| crystal | space group | system | functional | remark | result |
|---|---|---|---|---|---|
| Ba3Sr4 | I4/mmm | (101) surface, 9.5 Å film | PBEsol | - | work function 2.47 eV |
| hexagonal SnTi₃₅ | P6/mmm | - | r2SCAN | - | lattice constant a 9.159 Å; lattice constant c 8.456 Å |
| InSbTe2 | - | S substituting for Te (5-fold site) in a sheet, 1 in 16 | PBEsol | - | substitution energy -0.24 eV |
| (1 0 0) tetragonal Ir₈Rh surface | I4/mmm | 12.2 Å thin film | r2SCAN | - | work function 4.91 eV |
| (1 0 0) tetragonal CoFeHfSi₂ surface | I4̄m2 | 7.5 Å thin film | HISS | - | density of states within about 0.2 eV of the Fermi level 0.351 states/eV per atom |
| (1 0 0) tetragonal AlMgPt₂ surface | I4/mmm | 10.2 Å thin film | HSE06 | - | work function 4.45 eV |
| orthorhombic Al₂CV₆ | Immm | - | SG4 | - | density of states within about 0.4 eV of the Fermi level 0.769 states/eV per atom |
| cubic CuOPd₃ | Pm3̄m | - | PBEsol | - | volume 13.6 Å³/atom |
| triclinic Al₇Y₃Zn₄ | P1̄ | neutral V_Zn defect (9-fold site), 28-atom simulation cell, with respect to the elemental phases | PBEsol | - | formation energy 1.20 eV |
| Nb2Cu | - | (101) film, about 8 Å thick, with Ag for the outermost Cu | PBEsol | - | mean distance to the nearest neighbour 2.568 Å; height between the outermost atoms 6.635 Å; distance from a replaced site to the nearest atom of the rest of the film 2.649 Å |
| tetragonal CuGaHg₂Se₄ | I4̄2m | neutral V_Cu defect, 32-atom simulation cell, with respect to the elemental phases | HSE06 | doubtful: it includes the strain energy of another functional's geometry | formation energy 1.38 eV |
| hexagonal Fe₃GaTa₂ | P6₃/mmc | Al_Ga defect, 1 out of 6 | HSE06 | - | density of states within about 0.4 eV of the Fermi level 0.622 states/eV per atom; spin polarisation near the Fermi level 35.04 %; net spin moment of the cell 34.99 μB; largest spin moment on one atom 2.722 μB |